* Eu1 O6 Sr1 Zr2 (Imm2, no. 44): r²SCAN largest atomic moment 6.70 μB, magnetisation 0.59 T, lead of parallel spins over the best other order 2 meV per magnetic atom